compound	symmetry	system	method	result	lab value
trigonal Ga₃PAs₂	P3m1, #156	-	DFT-PBEsol	theoretical band gap 0.45 eV	-
cubic MoO₂	Fd3̄m, #227	-	DFT-r2SCAN	density 6.151 g/cm³; mean distance to the nearest neighbour 2.042 Å; lattice constant a 8.206 Å; mean distance from the Mo site to its 6 nearest neighbours 2.042 Å	MoO2 (monoclinic, P21/c): density = 6.34 g/cm³
HfTa2TiO8	Cmmm	-	DFT-HSE06	magnetic moment 0.17 μB per atom	-
hexagonal In₂GaAlO₆	P6̄m2, #187	biaxially strained by -4.5% in the (0001) plane	HSE06@PBE	theoretical smallest direct gap 3.793 eV	-